First-principles data

* Nb2CSe2 [R-3m]: r2SCAN+rVV10 out-of-plane distance between a layer's outermost nuclei 5.89 Å, layer strain upon isolation from the bulk 0.0 %, interlayer spacing in the crystal 9.14 Å, shortest interlayer contact distance d_min 3.77 Å
* ZrFe4P2 [P4_2/mnm, no. 136], (100)-oriented surface, P termination above Fe: r2SCAN isotropic surface stress f (tensile positive) 0.7 N/m
* K2SeBr6 [P4/mnc, no. 128], S(Br) center, site 4e at 0 0 0.24, in equilibrium with the phases into which the crystal would decompose: r2SCAN+rVV10 with HSE06 band edges defect formation energy with E_F halfway between the VBM and CBM 1.03 eV
* α-NiMoO4 [C2/m], (110) surface, ending in 2 O over NiO, from the bulk band edges: HSE06 E_vac − E_VBM 7.50 eV
* orthorhombic GdAlO3, (001)-oriented surface, 2 O termination above O, from the bulk band edges: HSE06 E_vac − E_VBM 7.46 eV
* IrP2 [P2_1/c, no. 14], v(P) center, site 4e at 0.34 0.62 0.13, in the growth that favours it most: r2SCAN with HSE06 band edges (remark: further charges may be stable) defect formation energy with E_F halfway between the VBM and CBM 2.76 eV
* Hg3CdTe4 [Pmn2_1, no. 31], (110)-oriented surface, CdTe termination above HgTe: r2SCAN+rVV10 Cd surface-atom displacement along the outward normal, referenced to the slab center -0.73 Å, Te surface-atom displacement along the outward normal, referenced to the slab center 0.18 Å
* ThTi2O6 [C2/c, no. 15], (110)-oriented surface, O termination above O and ThTiO: r2SCAN calculated band gap at the surface 3.66 eV
* Y2Co17 [R-3m], (01-12) surface, ending in 2 Co over YCo and, on the other side, ending in YCo over 2 Co: r2SCAN mean surface energy γ 2.22 J/m², mean surface stress (f_xx + f_yy)/2 (tension positive) 1.4 N/m
* Ca2MnVO6 [P21/m], (010) surface, ending in 2 O over MnV, from the bulk band edges: r2SCAN+U electron affinity (EA) 5.47 eV
* Ba3Ca2Si2N6 [C2/c, no. 15], v(Ba) center, site 8f at 0.06 0.24 0.99, in the growth that favours it most: r2SCAN with HSE06 band edges (remark: further charges may be stable) E_f(q = -1, E_F = E_VBM) 4.29 eV, E_f(q = -2, E_F = E_VBM) 5.05 eV
* DyFe4Al8 [I4/mmm, no. 139], (110)-oriented surface, 2 Al termination above 2 Al and 2 Fe and, on the other side, DyFe2 termination above 2 Al: r2SCAN mean surface energy γ 2.04 J/m², mean surface stress (f_xx + f_yy)/2 (tension positive) 0.6 N/m